First-principles data

| compound | case | functional | remark | result |
|---|---|---|---|---|
| bare, unpassivated (110) NiAl | surface Ni atom (bonded to H, 6 Al and 4 Ni, and to Al of the adsorbate; 0.1 Å above the adsorbate-free surface's top heavy atom; one of 2 alike) beside intact adsorbed AlH3(NMe3), surface coverage 1.08 nm⁻² | PBEsol ΔSCF on r2SCAN+rVV10 geometries | its lab check passed, but had no case like this | Ni 2p3/2 BE (vs. EF, one-point calibration to experiment) 853.19 eV; Ni 2p3/2 BE shift from the substrate signal 0.32 eV |
| bare NiSi(010), in the setting Pnma, whose b is the shortest axis | surface Ni atom (bonded to H and 4 Si, and to Si of the adsorbate; 0.2 Å above the adsorbate-free surface's top heavy atom; one of 2 alike) beside intact adsorbed trisilylamine, coverage 0.89 per nm² | r2SCAN ΔSCF on r2SCAN+rVV10 geometries | its lab check passed, but had no case like this; the thin slab distorts; the surface is metastable, as it has a lower form; partly dissociated, with a bond stretched by over 18%; its calibration, in a metal, may not carry over; at best metastable, as a reacted form is lower | Ni 2p3/2 BE (vs. EF, one-point calibration to experiment) 853.76 eV |